Computed values

formula & symmetry & method & result & measured \\
\hline
copper(I) bromide & P6$_{3}$/mmc & r²SCAN & electron mass m* in the basal (ab) plane 0.15 m_e; effective mass of electrons along the crystallographic c axis 0.54 m_e & CuBr (cubic (Td), F-43m): electron mass = 0.25 m_e (single crystal); CuBr (phase not stated): electron mass = 0.21 m_e (weighted average over directions) \\
C6HF3N4 & P212121 & r²SCAN+rVV10 & electron effective mass along a 4.6 m_e; electron m* (∥ b) 13 m_e & - \\
MnC6O6N2H6S2F6 & P-1 & r²SCAN+U+rVV10 & effective electron mass at 22° to the [110] direction 4.0 m_e; effective electron mass at 4° to the [1$\bar{1}$0] direction 7.5 m_e & - \\
TlTcH2Br8 & C2/m & r²SCAN+rVV10 & electron m* (∥ b) 2.4 m_e; effective mass m$_{n}$* for electrons 20° away from the a axis 3.0 m_e; electron effective mass in a direction tilted 20 degrees from the perpendicular to the ab plane 4.1 m_e & - \\
Sr$_{3}$PbS$_{4}$ & Pmmm & r²SCAN+rVV10 & electron m* (∥ b) 0.099 m_e; electron effective mass along a 2.2 m_e; effective mass of electrons along the crystallographic c axis 5.3 m_e & - \\
Rb$_{3}$OF & C2/c & r²SCAN+rVV10 & m$_{e}$* at 4° from c 0.48 m_e; electron m* (∥ b) 0.54 m_e; effective mass of electrons at an angle of 4° to the normal of the (100) plane 0.56 m_e & - \\
PbPdP2O7 & Pnma & r²SCAN & effective mass of electrons along the crystallographic c axis 2.7 m_e; electron m* (∥ b) 5.0 m_e; electron effective mass along a 8.7 m_e & - \\
CaNF & C2/m & r²SCAN & electron m* (∥ b) 1.3 m_e; electron effective mass along a 1.4 m_e & - \\